* Ba3Pd4Zn7 (C2/m, #12): r²SCAN volume 22.0 Å³ per atom
* Y3HfPd12 (P4/mmm, #123): r²SCAN volume 16.8 Å³ per atom
* Sc2OsIr (Fm-3m, #225): r²SCAN volume 16.4 Å³ per atom
* lanthanum sulfate (R-3c, #167): r²SCAN volume 19.6 Å³ per atom